Simulation summary

According to r2SCAN meta-GGA, YAuSi (P63/mmc) has a rigidity modulus of 52.4 GPa and a modulus of elasticity in tension of 135 GPa.

According to DFT (PBE), EuP₂N₄ (No. 40) has a rigidity modulus of 84.6 GPa and a modulus of elasticity in tension of 210 GPa.

According to r2SCAN+rVV10, MgPtTeO₆ (No. 149) has a rigidity modulus of 40 GPa and a modulus of elasticity in tension of 102 GPa.

According to r2SCAN+rVV10, Y₃BiO₄Cl₄ (No. 160) has a rigidity modulus of 21 GPa and a modulus of elasticity in tension of 53 GPa.

According to r2SCAN meta-GGA, CaAu7Si2 (Cmmm) has a rigidity modulus of 22 GPa and a modulus of elasticity in tension of 63 GPa.

At the r2SCAN meta-GGA level, Na₂ZnH₄ (No. 114) shows a rigidity modulus of 9 GPa and a modulus of elasticity in tension of 24 GPa.

According to r2SCAN meta-GGA, Ti2WB2P2 (P63/mmc) (no spin) has a rigidity modulus of 176 GPa and a modulus of elasticity in tension of 414 GPa.

At the DFT (PBE) level, V₃O₂N₂H (No. 187) shows a rigidity modulus of 129 GPa and a modulus of elasticity in tension of 336 GPa.

At the DFT (PBE) level, La₂Zn₁₇ (No. 166) shows a rigidity modulus of 49.6 GPa and a modulus of elasticity in tension of 122 GPa.

According to r2SCAN meta-GGA, La₃Pd₄Ge₄ (No. 71) has a rigidity modulus of 32 GPa and a modulus of elasticity in tension of 86 GPa.

At the DFT (PBE) level, SmRu (No. 62) shows a rigidity modulus of 26.7 GPa and a modulus of elasticity in tension of 72 GPa.

According to DFT (PBE), C15 ZrZn₂ has a rigidity modulus of 61.5 GPa and a modulus of elasticity in tension of 154 GPa.

According to r2SCAN meta-GGA, spinel ZnCo₂S₄ has a rigidity modulus of 63 GPa and a modulus of elasticity in tension of 160 GPa.

At the r2SCAN meta-GGA level, YAlSi (Cmcm) shows a rigidity modulus of 69 GPa and a modulus of elasticity in tension of 166 GPa.

According to DFT (PBE), Fe2VSi (Fm-3m) has a rigidity modulus of 104 GPa and a modulus of elasticity in tension of 272 GPa.

At the r2SCAN meta-GGA level, ScNi (No. 62) shows a rigidity modulus of 29 GPa and a modulus of elasticity in tension of 80 GPa.

According to r2SCAN meta-GGA, Gd3Pt5Se (I4/mmm) has a rigidity modulus of 52 GPa and a modulus of elasticity in tension of 137 GPa.

According to DFT (PBE), BeZrF₆ (No. 225) has a rigidity modulus of 39 GPa and a modulus of elasticity in tension of 103 GPa.

At the DFT (PBE) level, V₃CO₃ (No. 221) shows a rigidity modulus of 146 GPa and a modulus of elasticity in tension of 368 GPa.

According to r2SCAN meta-GGA, V3Mo2GaC4 (P-6m2) has a rigidity modulus of 153 GPa and a modulus of elasticity in tension of 385 GPa.

According to DFT (PBE), YAu (No. 63) has a rigidity modulus of 17.6 GPa and a modulus of elasticity in tension of 49 GPa.

According to r2SCAN meta-GGA, Y₂AgAu₄In (No. 166) has a rigidity modulus of 17 GPa and a modulus of elasticity in tension of 48 GPa.

At the r2SCAN meta-GGA level, IrSb (P63/mmc) shows a rigidity modulus of 67 GPa and a modulus of elasticity in tension of 178 GPa.

At the r2SCAN meta-GGA level, Hf₄SnB₂Te (No. 187) shows a rigidity modulus of 86 GPa and a modulus of elasticity in tension of 211 GPa.

At the DFT (PBE) level, PrGa2 (P6/mmm) shows a rigidity modulus of 53.8 GPa and a modulus of elasticity in tension of 128 GPa.

According to r2SCAN+rVV10, CsPdPO₄ (No. 140) has a rigidity modulus of 12 GPa and a modulus of elasticity in tension of 31 GPa.

At the DFT (PBE) level, TbPd₂AgIn₂ (No. 164) shows a rigidity modulus of 25.7 GPa and a modulus of elasticity in tension of 70 GPa.

According to r2SCAN meta-GGA, KBaRe₂O₆ (No. 123) (spin polarisation off) has a rigidity modulus of 104 GPa and a modulus of elasticity in tension of 268 GPa.

According to r2SCAN meta-GGA, EuMn2B6 (Immm) has a rigidity modulus of 170 GPa and a modulus of elasticity in tension of 392 GPa.

According to r2SCAN meta-GGA, ordered K₀.₅Na₀.₅LiO (No. 129) has a rigidity modulus of 33 GPa and a modulus of elasticity in tension of 79 GPa.

According to r2SCAN meta-GGA, LiCoSn4 (I4/mcm) has a rigidity modulus of 47 GPa and a modulus of elasticity in tension of 113 GPa.

According to DFT (PBE), A15 Ti₃Ir has a rigidity modulus of 8.4 GPa and a modulus of elasticity in tension of 25 GPa.